Simulation summary

Q: What does r2SCAN+rVV10 give for the band of the O-H stretch of weakly hydrogen-bonded OH bonded to Hf and Si (one mode per cell) at the reacting site after the step O-HfCl3* + MeOH → O-HfCl2(OMe)* + HCl (earlier: HfCl4 binds at O-H and loses Cl as HCl) on hydroxylated (101) face of α-cristobalite SiO2 with 4.9 OH nm⁻² present as single silanols (1.6 nm² per periodic cell) (remark: such values missed their lab check in r2SCAN+rVV10; the product may have lower forms)?
A: The harmonic wavenumber is 3638 cm-1 and the harmonic wavenumber with D in place of H is 2649 cm-1.